Computed values

According to HSE, P on Ga's site in zinc-blende GaAs in F-43m (charge +1, spin 1/2, about C3v symmetry, nucleus: As with 4 Ga at 2.45 to 2.47 Å, 4.0 Å from the atom with the most spin, mean of 3 alike) (remark: rough, as it's sensitive to the k-mesh; the isotropic part lacks core polarization; in a test radical the isotropic part was over 25% off the all-electron value) has an A_iso(⁷⁵As) of 13.5 MHz and a ⁷⁵As anisotropic HFCC (A∥ − A_iso)/2 of 2.51 MHz.